Simulation summary

| compound | space group | theory | result |
|---|---|---|---|
| Cu1 K1 Se4 | P2_12_12_1, no. 19 | r2SCAN meta-GGA | density 4.40 g/cm³; energy above competing phases 1 meV/atom; cohesive energy 2.96 eV/atom |
| As1 Co1 Li1 | P4/nmm, no. 129 | r2SCAN meta-GGA | energy of formation -0.5 eV/atom |